With DFT-r2SCAN, we obtain for Pb₂GeF₈ [C2/m] (remark: elastically unstable) a density of 6.19 g/cm³.
Calculations on Fe2VSe4 [Cm] with r²SCAN+rVV10 yield a density of 5.38 g/cm³.
With DFT-r2SCAN, we obtain for V11Cr [Cmmm] a density of 6.39 g/cm³.
With DFT-r2SCAN, we obtain for Sn₅GaIn [P4/mmm] (remark: elastically unstable) a density of 6.89 g/cm³.
Calculations on Na₂HoMoO₈P [Ibca] with DFT-r2SCAN yield a density of 4.19 g/cm³.
Calculations on HfCo4Au [F-43m] with DFT-r2SCAN yield a density of 12.8 g/cm³.
Calculations on In₂La₄C [I4₁/amd] with DFT-r2SCAN yield a density of 6.51 g/cm³.
With r²SCAN+U, we obtain for NiCaO₃ [P6₃mc] (remark: elastically unstable) a density of 4.34 g/cm³.
With DFT-r2SCAN, we obtain for Ga₈Au [I4/mmm] a density of 7.90 g/cm³.
With r²SCAN+U, we obtain for Ta₂TiO₆ [C2/m] a density of 8.00 g/cm³.
Calculations on IrRuV₂ [Amm2] with DFT-r2SCAN yield a density of 12.1 g/cm³.
With r²SCAN+U, we obtain for V₂Sc₄O₉ [P3̄c1] a density of 4.21 g/cm³.
Calculations on ScFeF₆ [Fm3̄m] with r²SCAN+U yield a density of 2.90 g/cm³.
Calculations on PdSrS₂ [Cmcm] with DFT-r2SCAN (remark: elastically unstable) yield a density of 4.56 g/cm³.
With DFT-r2SCAN, we obtain for K3Ag2F7 [Ccce] a density of 3.82 g/cm³.
Calculations on VMgF₅ [C2/c] with r²SCAN+U (remark: elastically unstable) yield a density of 3.29 g/cm³.